Simulation summary

* Ra₂PdZrO₆ (space group Fm-3m): HSE06 theoretical minimum direct band gap 2.56 eV
* PtSbS (space group Pca21): r²SCAN enthalpy of formation -0.5 eV/atom
* CdGeP₂S₆ (space group P3): r2SCAN+D4 theoretical minimum direct band gap 2.19 eV
* Sm₃Ta₂N₆ (space group I4/mmm): r²SCAN volume 14 Å^3/atom
* In₂ZrSi₃O₉ (space group P6₃/m): r²SCAN enthalpy of formation -2.7 eV/atom
* Sn₂GeS₄ (space group Cc): r²SCAN effective electron mass m_n* in the direction of lowest mass 1.22 m_0, effective electron mass m_n* in the direction of largest mass 2.67 m_0, electron effective mass for density of states calculations 2.51 m_0, CB to CB+1 separation ΔE at the CBM k-point 0.84 eV, minimum energy separation to the next conduction band for states near the CBM 0.35 eV, hole effective mass in the lightest direction 0.61 m_0
* CsLaW₂O₈ (space group P4/nnc): r²SCAN magnetic moment per atom 0.0 Bohr magnetons per atom
* CaGeO3 wollastonite (space group P-1): r2SCAN+rVV10 ρ 3.73 g/cm³, energy relative to competing phases 33 meV per atom, E_coh 5.53 eV/atom [observed: density = 3.75 g/cm³ (wollastonite type)]